According to r2SCAN+rVV10, a free-standing (0001) film of 7 cation layers cut from α (corundum, R-3c) Al2O3 (indexed on a 4.8 × 4.8 × 13.0 Å cell, 2×2 cell, bare, doped with 1 La for Al per 78 Å² cell, dopants in the outermost cation layer) (remark: not checked against measurements) has an average change in bond vectors upon doping, cation layer 7 counted from the surface near the dopants of 0.00 angstrom.